## LuRhIn5 (P4/mmm)
MACE-MPA-0 (machine-learned potential) results
energy of formation: -0.38 eV per atom

## Co4SiGe (Pmn21)
r2SCAN results
energy of formation: -0.18 eV per atom

## Sc₄In₃Ge (No. 25)
r2SCAN results
energy of formation: -0.55 eV per atom

## Ti2WMn3 (P4/mmm)
BEEF-vdW results
energy of formation: -0.25 eV per atom

## In₈NAs₄Sb₃ (No. 160)
PBEsol results
energy of formation: 0.00 eV per atom

## Pb₂SeTe (No. 123)
PET-OMat-S (machine-learned potential) results
energy of formation: -0.46 eV per atom

## MoRu₅ (No. 65)
r2SCAN results
energy of formation: 0.07 eV per atom

## In₇P₅Sb₂ (No. 160)
SevenNet-0 (machine-learned potential) results
energy of formation: -0.15 eV per atom

## TaW₇ (No. 12)
r2SCAN results
energy of formation: -0.06 eV per atom

## AgZn₅ (No. 65)
LDA results
energy of formation: -0.01 eV per atom

## Pt6Ga8Si (R-3)
PET-MAD-S 1.6 (machine-learned potential) results
energy of formation: -0.63 eV per atom

## MnCdS₂ (No. 115)
rev-vdW-DF2 results
remark: not the ground state
energy of formation: -0.42 eV per atom

## BaIn₂O₄ (No. 11)
r2SCAN results
energy of formation: -2.20 eV per atom

## ScPt5As (P4/mmm)
revTPSS results
remark: doubtful: it includes the strain energy of another functional's geometry
energy of formation: -0.73 eV per atom

## BaMg₂GaO₄F (No. 140)
HSE06 results
energy of formation: -2.55 eV per atom

## WMo₂Ni (No. 166)
r²SCAN-L results
remark: doubtful: it includes the strain energy of another functional's geometry
energy of formation: 0.35 eV per atom

## K₂PbBr₆ (No. 87)
r2SCAN results
energy of formation: -1.35 eV per atom

## BaCu₂Se₄ (No. 88)
MACE-MPA-0 (machine-learned potential) results
energy of formation: -0.61 eV per atom

## TaW₃Ni₂ (No. 65)
LDA results
energy of formation: 0.00 eV per atom

## Co₂AgCu₂ (No. 166)
PBEsol results
energy of formation: 0.28 eV per atom

## Cr₃Mg₄Al₄ (No. 8)
PET-OMat-S (machine-learned potential) results
energy of formation: 0.15 eV per atom

## Lu2AsBi (P4/nmm)
PBEsol results
energy of formation: -0.67 eV per atom

## SrPd₂GeP (No. 107)
SevenNet-l3i5 (machine-learned potential) results
energy of formation: -0.79 eV per atom

## PdCu₂Cd₂ (No. 166)
r2SCAN results
energy of formation: -0.08 eV per atom

## KBrF₂ (No. 166)
SCAN results
energy of formation: -1.94 eV per atom

## Hf₅Ag₃ (No. 123)
r2SCAN results
energy of formation: -0.05 eV per atom

## UAgGa (No. 194)
PBEsol+D3(BJ)-ATM results
energy of formation: 0.05 eV per atom

## LaNiSn₂ (No. 63)
PBEsol results
energy of formation: -0.71 eV per atom

## BaBi₂ (No. 227)
MACE-MPA-0 (machine-learned potential) results
energy of formation: -0.59 eV per atom

## Co₄PtSi₅ (No. 83)
SOGGA results
remark: doubtful: it includes the strain energy of another functional's geometry
energy of formation: -0.55 eV per atom

## CaPdPb4 (Cmcm)
BEEF-vdW results
remark: doubtful: it includes the strain energy of another functional's geometry
energy of formation: -0.23 eV per atom

## Cs₄F₃Br (No. 47)
PBEsol results
energy of formation: -2.43 eV per atom